## ordered InP0.6Sb0.4 (space group Cm, monoclinic), under biaxial strain of +1.2% in the (001) plane
r2SCAN+rVV10 results
volume: 29.2 Å³/atom

## Ga3 In1 S2 Se2 (space group P3m1, trigonal), uniaxial strain ε = -1% along [11-20]
PET-OMAD-S+D3(BJ) (machine-learned potential) results
energy relative to the unstrained cell: 0.626 meV/atom
uniaxial stress, positive in tension: -0.880 GPa